Calculated properties

ZrTaC2 (space group P-3m1) was studied in WC, where its near-Fermi-level density of states (DOS, window half-width ≈ 0.4 eV) equals 0.259 states/eV per atom.
Within r2SCAN+rVV10, In2B2N3P (space group P-6m2) (remark: doubtful) is found to have a near-Fermi-level density of states (DOS, window half-width ≈ 0.2 eV) of 0.335 states/eV per atom.
Within optB88-vdW, 1T-TiTe2 (space group P-3m1) is found to have a lowest optical-branch frequency at the BZ center (negative for an imaginary mode) of 100.4 1/cm.
Within PBE+D3(BJ), trigonal S1 Se1 W1 (space group P-3m1) is found to have a volume per atom of 18.6 Å3/atom.
A 2D sheet of Mo1 S4 W1 (uniaxial strain of +1.5% parallel to the shortest primitive vector) was studied in PBEsol, where its electron band mass equals 0.39 m_e.
Within PBE, tetragonal O3 Sn1 Sr1 (space group P4/mbm) (-2.25% (001) biaxial strain, out-of-plane dimension fixed) is found to have an avg. NN distance r_NN of 2.159 Å, a minimum first-shell distance around Sr of 2.581 Å and a distance from Sr to its farthest first-shell neighbor of 2.808 Å.
Within MEAM (force field), orthorhombic Fe1 Pt3 (space group Cmmm) ((001) in-plane biaxial strain of +4.5%) is found to have a strain energy of 55.34 meV atom⁻¹ and a mean in-plane normal stress in the tension-positive convention of 13.21 GPa.
cubic Li1 Ru1 Y2 (space group Fm-3m) was studied in PBEsol, where its ΔH_f equals -0.23 eV atom⁻¹.